crystal & symmetry & case & theory & density of states within about 0.4 eV of the Fermi level [states/eV per atom] \\
\hline
WMoSi4 & P21/m & neutral O interstitial, 24-atom cell & r²SCAN & 0.138 \\